According to r²SCAN, ordered LiAlSe0.5Te1.5 (C2) (remark: doubtful) has a directionally averaged hole effective mass (harmonic mean) of 0.523 m_0.
According to BLYP, Mg6GeO8 (Fm-3m) (under biaxial strain of +0.8% in the (001) plane) (remark: doubtful) has a directionally averaged hole effective mass (harmonic mean) of 1.251 m_0.
According to SCAN+rVV10, C2N4O4S3 (C2/c) (at 4.5 gigapascals) has a directionally averaged hole effective mass (harmonic mean) of 2.144 m_0.
At the HSE06+D3(BJ) level, C4F6 (R-3m) (remark: doubtful) shows a directionally averaged hole effective mass (harmonic mean) of 8.408 m_0.